First-principles data

## interstitial B at the Σ5 (210)[001] symmetric tilt grain boundary in CsCl-type NiAl, 5.45 solute atoms per nm²
r2SCAN results
remark: the solute changed the boundary's structure
closest B-Ni approach: 2.04 Å
closest B-Al approach: 2.27 Å
Bader charge of the B solute: -1.00 e
segregation-induced normal expansion of the grain boundary, relative to the undecorated boundary: 0.20 Å